Calculated properties

PBEsol+DMFT predicts that MnHgCl2 (C2/m) has a largest lasting moment of a d shell in the paramagnet of 4.854 μB and a largest instantaneous moment of a d shell of 4.869 μB.
PBEsol+DMFT gives intermetallic LiTiPtIn (F4̄3m) a largest lasting moment of a d shell in the paramagnet of 0.000 μB and a largest instantaneous moment of a d shell of 1.643 μB.
PBEsol+DMFT predicts that the chromium zirconium arsenide CrZrAs₂ (P3̄m1) has a largest lasting moment of a d shell in the paramagnet of 3.227 μB and a largest instantaneous moment of a d shell of 3.487 μB.
PBEsol+DMFT gives the strontium cobalt arsenide SrCo₂As₂ (I4/mmm) a largest lasting moment of a d shell in the paramagnet of 0.365 μB, a largest instantaneous moment of a d shell of 1.437 μB and a mass enhancement of the quasiparticles of 1.573.